Computed values

compound	space group	system	experiment	functional	remark	result
cubic perovskite CaTiO3	-	-	CaTiO3 (perovskite, Pnma): shear modulus 104 GPa (isotropic aggregate)	MACE-MPA-0 (machine-learned potential)	-	G_VRH 101.2 GPa; E_Hill 255.6 GPa; C11 332.5 GPa; C12 104.1 GPa; C44 93.29 GPa
Ge2SiN4	P21/m, No. 11	+3% uniaxial strain along [001], other dimensions held	-	PET-MAD-S 1.6 (machine-learned potential)	-	ΔE vs. the undeformed cell 10.84 meV per atom; applied uniaxial stress (σ > 0 for tension) 9.867 GPa
Sr2GaSbO6	Fm-3m	-	-	PBEsol	-	cell volume per atom 12.2 Å³/atom
Zn6SSe4Te	P3m1, No. 156	-	-	PBE	without LO-TO splitting	highest Γ-point phonon frequency 300 cm^-1
GeSi2N4	R3m, No. 160	+3% uniaxial strain along [0001], other dimensions held	-	GFN1-xTB (tight binding)	-	ΔE vs. the undeformed cell 10.87 meV per atom; applied uniaxial stress (σ > 0 for tension) 11.86 GPa
W3MoGeSi7	Amm2, No. 38	+3% biaxial strain in the (010) plane	-	PBEsol	-	average DOS within approximately ±0.4 eV of the Fermi level 0.192 states/eV per atom
ordered Ge0.2Si0.8	R3m, No. 160	+2% biaxial strain in the (10-10) plane	-	PET-OMAD-S (machine-learned potential)	-	cell volume per atom 21.1 Å³/atom
Fe2Ni2N	P4/mmm	+2.4% biaxial strain in the (001) plane, other dimensions held	-	MACE-MPA-0 (machine-learned potential)	-	ΔE vs. the undeformed cell 11.46 meV per atom; average in-plane stress (tensile positive) 7.226 GPa
Be5Fe2Al4	C2/m, No. 12	+2.4% biaxial strain in the (001) plane	-	PBEsol	-	calculated VBM–CBM gap 0.00 eV
FeMn2CSn	P4/mmm, No. 123	-	-	MACE-MPA-0 (machine-learned potential)	-	cell volume per atom 12.2 Å³/atom
Heusler MnNi2Ge	-	at 10 GPa	-	SCAN	-	average DOS within approximately ±0.2 eV of the Fermi level 0.511 states/eV per atom; ⟨vF⟩ 5.194 10⁵ m/s; electron spin polarization in an energy window around EF -18.57 %; maximum site-projected spin moment 3.703 μB
HfZrGe2O8	Pmm2, No. 25	-	-	PBE+D3(BJ)	-	density 7.042 g cm⁻³; avg. NN distance rNN 1.951 Å; unit-cell parameter a 3.390 Å; b 3.493 Å; c 10.81 Å; ⟨dNN⟩ (Ge site, 4-fold coordination) 1.917 Å
MnCoF4	Cmmm, No. 65	-	-	CHGNet 0.3.0 (machine-learned potential)	-	G_VRH 19.82 GPa; E_Hill 54.67 GPa; Poisson's ratio (Hill) 0.379; longitudinal wave speed cL in a polycrystal 5.008 km/s; S-wave velocity of the polycrystalline material 2.209 km/s; Debye temperature derived from elastic moduli 316.2 K
cubic PbZrO3	Pm-3m	-	-	PBEsol	-	average electron effective mass 0.27 m_0
CaZn3O4	R3m, No. 160	-	-	revTPSS	doubtful: it includes the strain energy of another functional's geometry	formation energy from the elements -1.63 eV/atom
Pb2ZrTiO6	I4mm, No. 107	-1% biaxial strain in the (100) plane	-	PET-OMAD-S (machine-learned potential)	-	cell volume per atom 13.2 Å³/atom
YCu	Pm-3m	at 2 GPa	-	PBE	-	average DOS within approximately ±0.2 eV of the Fermi level 0.574 states/eV per atom; ⟨vF⟩ 5.937 10⁵ m/s
AlBNAs	R3m, No. 160	-	-	HSE06@PBE	-	calculated minimum direct energy gap 1.397 eV
CsRbFe4As4	Cmmm, No. 65	-3.6% biaxial strain in the (100) plane, other dimensions held	-	PBE	-	net magnetization 0.33 μB per atom
MgHgZn2O4	P3m1, No. 156	+4.5% shear strain between [0001] and [1-100]	-	PBE	without LO-TO splitting	highest Γ-point phonon frequency 557 cm^-1
Mg5ZnO6	Cmmm, No. 65	+0.5% biaxial strain in the (001) plane	-	PBEsol	-	lowest zone-centre optic mode frequency (negative when imaginary) 167.3 cm^-1; ε∞ (isotropic average) 3.514; polarization-averaged long-wavelength refractive index 1.875
CoNiSi2	Pmc21	at 12 GPa	-	PBE	-	unit-cell parameter a 3.006 Å; b 5.753 Å; c 5.208 Å; density 6.408 g cm⁻³; avg. NN distance rNN 2.245 Å; shortest Ni nearest-neighbour distance 2.268 Å
W3S5Se	-	atomically thin sheet, +0.75% uniaxial strain along a shortest lattice vector	-	PBEsol	-	average electron effective mass 0.31 m_0
AlBCSe	P3m1	-	-	rev-vdW-DF2	-	average DOS within approximately ±0.2 eV of the Fermi level 0.251 states/eV per atom; ⟨vF⟩ 9.511 10⁵ m/s